fluorinated bixbyite Y2O3(111) surface (3.1 bridging F/nm²), surface Y atom (bonded to 5 O, and to O of the adsorbate; 1.4 Å below the adsorbate-free surface's top heavy atom) beside reacted acetylacetone (enol) (split into C5H7O2 (on Y) and H (on O)), coverage 0.52 per nm² / r2SCAN ΔSCF on r2SCAN+rVV10 geometries (remark: its lab check passed, but had no case like this; its calibration, in a metal, may not carry over; other products may be lower; less sure for a transition metal in a compound) / core-level Y 3d5/2 binding energy (from the vacuum level of the adsorbate-free surface, calibrated to one measured line): 161.37 eV